RbK2H3 (Immm)
functional: AFQMC
cohesive energy: 1.801 eV/atom

B3 aluminum phosphide
functional: AFQMC
cohesive energy: 4.304 eV/atom
expt.: cohesive energy = 193 kcal/mol

Ga2SbP (P-4m2)
functional: AFQMC
cohesive energy: 3.340 eV/atom

rhombohedral calcium hexafluoroplumbate (R3̄)
functional: AFQMC
cohesive energy: 4.189 eV/atom

trigonal SrClI (P3m1)
functional: AFQMC
cohesive energy: 3.847 eV/atom

rhombohedral rubidium dibromoiodide (R3̄m)
functional: AFQMC
cohesive energy: 2.288 eV/atom

trigonal SrZnBiH (P3m1)
functional: AFQMC
cohesive energy: 2.583 eV/atom

MgCaO2 (R-3m)
functional: AFQMC
cohesive energy: 5.271 eV/atom

rhombohedral CsInO₂ (R3̄m)
functional: AFQMC
cohesive energy: 3.888 eV/atom

tetragonal lithium aluminum oxide (I4̄2d)
functional: AFQMC
cohesive energy: 5.683 eV/atom

rhombohedral SrMgO₂ (R3̄m)
functional: AFQMC
cohesive energy: 4.995 eV/atom

trigonal Na₂SrSe₂ (P3̄m1)
functional: AFQMC
cohesive energy: 3.476 eV/atom